Computed values

With HSE06 on r²SCAN geometries, we obtain for Mo interstitial in a-La2O3 (charge +5, Fermi level at mid-gap, mean over cells' lowest sites) (remark: not checked against measurements; a learned potential made the glass; the glass settled further in some cells; this method may prefer other sites) a solution energy relative to a free Mo atom of -6.06 eV.

With transition-state theory on rev-vdW-DF2//r²SCAN+rVV10, we obtain for the reaction Ru(dmbd)(CO)3 → Ru(dmbd)(CO)2* + CO* (Ru(dmbd)(CO)3 = tricarbonyl(2,3-dimethylbutadiene)ruthenium) at a full inhibitor layer of acetic acid (bound by AcOH → C2H3O2* + ½ H2; 7.6 per nm²), less one molecule per cell, on clean Ru(0001) (1.57 nm² cell, gas at 10 Pa) (remark: not checked against measurements; a higher saddle may lie on the way; a spectator ligand has slipped on or left its metal; from a constrained structure, not a true saddle; the inhibitors move aside, over an unknown barrier; the product can fall back, so it assumes a further step that takes 1 s; with estimated vibrations) a log10 of the net rate per site in s⁻¹ at 150 °C, ignoring competing reactions of -32.0, a log10 of the net rate per site in s⁻¹ at 250 °C, ignoring competing reactions of -28.9 and a log10 of the net rate per site in s⁻¹ at 350 °C, ignoring competing reactions of -26.8.

With r²SCAN+rVV10, we obtain for wurtzite GaN doped with 8.33% B on the cation sites ((0001) film at +3% biaxial strain, one quasi-random Ga44B4N48 cell) (remark: not checked against measurements) a longitudinal sound velocity v33^D of 8.02 km/s.

With r2SCAN, we obtain for an O atom (bonded to 2 In, 1 Ga and 1 Zn; 2.72 Å from the defect) at an O vacancy holding one H (charge -1; as H on metal; the missing O was bonded to 2 In and 1 Ga; nearest metals In at 1.4 Å, In at 1.8 Å, Ga at 2.3 Å, Zn at 3.4 Å and Zn at 3.4 Å) in amorphous InGaZnO_x (In/Ga/Zn molar ratio 1/3/2) (remark: such values missed their lab check; a learned potential made the glass; metals trap two of the electrons, and in HSE06 such forms are almost never as stable as charge +1) an oxygen-17 quadrupolar coupling C_Q of -2.80 MHz and an asymmetry parameter of the nuclear quadrupole interaction of 0.52.

Calculations on diffusion of the Sc vacancy along the coincidence interface of Al3Sc(111) with Ti(0001) (matched at 1:4 surface cells, rotated by 0°, Ti strained by -1.6% and -1.6%) with PBEsol (remark: the same calculation in r2SCAN missed its lab check; an idealized interface) yield a migration barrier along [10-1] of 2.21 eV, a migration barrier along [-12-1] of 2.21 eV, a lowest-direction migration energy relative to bulk of -1.31 eV and a migration barrier in the easiest direction minus the bulk's, plus the segregation energy of -1.34 eV.

Calculations on adsorbed CH3OH on Mo(110) with preadsorbed F at 7.1 atoms/nm² (1.12 nm² cell) with rev-vdW-DF2 yield a q_ads (Bader) of 0.10 e, a change in surface work function after adsorption of -0.87 eV and a largest harmonic frequency of the adsorbed species of 3160 cm⁻¹.

Calculations on the NiCl(a) → Ni(a) + Cl(a) dissociation step on the Si-terminated NiSi2(111) facet with r²SCAN+rVV10//rev-vdW-DF2 (remark: the same calculation in rev-vdW-DF2 missed its lab check) yield an energy barrier for the surface reaction from the adsorbed initial state of 1.21 eV.

Calculations on the reaction O-[C3H9Si]* + Mo(MeCp)(CO)2(NO) → O-Mo(CO)2(NO)* + [C3H9Si]MeCp (Mo(MeCp)(CO)2(NO) = dicarbonyl(methylcyclopentadienyl)(nitrosyl)molybdenum) at a full inhibitor layer of (dimethylamino)trimethylsilane (bound by SiMe3(NMe2) + H* → SiC3H9* + C2H7N; 2.7 per nm²) on a-Al2O3 with a surface OH coverage of 7.2 per nm² (1.11 nm² cell, gas at 10 Pa) with transition-state theory on rev-vdW-DF2//r²SCAN+rVV10 (remark: not checked against measurements; one patch of a glass that a learned potential made; the slab has a lower form; with estimated vibrations) yield a log10(k/s⁻¹) from the adsorbed state at 250 °C of -20.8.

Calculations on one Ni atom on a perfect, vacancy-free 1H-TaS2 ML sheet (freestanding) (at the transition state for passing through) with rev-vdW-DF2 yield an atom–sheet distance, measured from the sheet's mid-plane of 0.00 Å, a Bader charge on the Ni atom of 0.15 e, a Hirshfeld magnetic moment of Ni of 0.47 Bohr magnetons, a M_tot of 1.23 Bohr magnetons, a nearest-neighbour Ni–Ta distance of 2.28 Å and a nearest-neighbour Ni–S distance of 2.37 Å.

With r²SCAN ΔSCF on r²SCAN+rVV10 geometries, we obtain for a surface O atom (bonded to Ir, and to C of the adsorbate; 0.8 Å above the adsorbate-free surface's top heavy atom) beside reacted pyridine (split into C5H4N (on Ir and O) and H (on Ir)) on Ir(111)-(2×2) with 0.25 ML of O in fcc sites (coverage 0.98 per nm²) (remark: its lab check passed, but had no case like this; other products may be lower) an EB(O 1s) (EF = 0, calibrated to one experimental line) of 530.73 eV.

With r²SCAN on HSE06 geometries, we obtain for B on Ge's site next to a vacancy of Si in zinc-blende SiGe (space group F-43m) (an ordered alloy, charge -1, spin 1, about C3v symmetry, nucleus: Si with 4 Ge at 2.40 to 2.42 Å, 2.42 Å from the atom with the most spin, mean of 3 alike) (remark: the ground state is unsure) a spin-up minus spin-down electron count in the atom's Voronoi cell of 0.027 electrons.

With LC-ωPBE-D3(BJ)/SMD//B3LYP-D4 with no outer waters, we obtain for Ge(OH)4 + C2H2O4 = Ge(C2O4)(OH)2(H2O)2 (aqueous) (ligand, in any protonation state: oxalate) (remark: not checked against measurements, and ωB97M-V/SMD's mean absolute error on binding constants is 8.1 log units) a log10(Keq) at T = 25 °C of -3.4.

With ωB97X-D3(BJ), we obtain for the bimolecular gas-phase abstraction step CH3 + WOCl4 → CH3Cl + WOCl3 a d(W-Cl) for the reacting bond of reactant 1 of 2.28 Å, a Mayer bond order of the reacting W-Cl bond in the first reactant of 1.10 and a Hirshfeld charge of W in the first reactant of 0.69 e.

Calculations on the gas-phase dissociative electron attachment e⁻ + ZrMeCl3 → ZrMeCl2 + Cl⁻ with r²SCAN-D4//ωB97X-D3(BJ) (remark: not checked against measurements) yield a thermochemical threshold at 0 K of 1.58 eV.

With r2SCAN, we obtain for interstitial O in amorphous In-Zn oxide (In:Zn = 1:2) (at a site where it rests at charge 0 as a peroxide ion, with O bonded to Zn at 1.99 Å, In at 2.13 Å, Zn at 2.45 Å, and O bonded to Zn at 2.08 Å, In at 2.30 Å, In at 2.31 Å, Fermi level at the conduction band minimum, against ½O2) (remark: a learned potential made the glass; not checked against measurements, and a related check on crystals missed; one site in one model; includes a lasting rearrangement of the glass) a charged-state formation energy (q = -2) of -0.56 eV.

With RPBE//rev-vdW-DF2, we obtain for Al(CH3)Cl2 on Al-terminated RuAl(100) (remark: the same calculation in rev-vdW-DF2 missed its lab check on binding energies) a ΔG_ads (harmonic approximation, 200 °C, 10 Pa) of 0.02 eV, a ΔG_ads (harmonic approximation, 300 °C, 10 Pa) of 0.30 eV and a ΔG_ads (harmonic approximation, 400 °C, 10 Pa) of 0.57 eV.